Compound; Symmetry; Theory; Remark; Magnetization M [μB per atom]
Y4Al3Si; Imm2; DFT (r2SCAN); the magnetic order is undecided; 0.00
Pb3FeSn12Te16; R3m; r²SCAN+rVV10; -; 0.00
Sc4AsTe3; Cmmm; r²SCAN+rVV10; -; 0.00
Li4Cr2Ti3V3O16; P1; r²SCAN+U; -; 0.00
titanyl sulfate; C2/c; DFT (r2SCAN); -; 0.00
Co2Sn13; P-1; DFT (r2SCAN); -; 0.00
Ag2HgGeSe2S2; C2; DFT (r2SCAN); -; 0.00
Zn8ScGa15O32; R-3m; r²SCANh; -; 0.00